Task: estimate the r2SCAN+U result for Ba2MnTaO6 (I4/mmm).
Answer: enthalpy of formation -3.07 eV per atom

Q: What does GGA-PBEsol give for NiPd3 (P63/mmc)?
A: The enthalpy of formation is 0.06 eV per atom.

Q: What does r2SCAN+rVV10 give for MgMnTa2Se6 (R-3m)?
A: The enthalpy of formation is -0.86 eV per atom.

Task: estimate the r²SCAN result for BaPd2Al2 (I4/mmm).
Answer: enthalpy of formation -0.69 eV per atom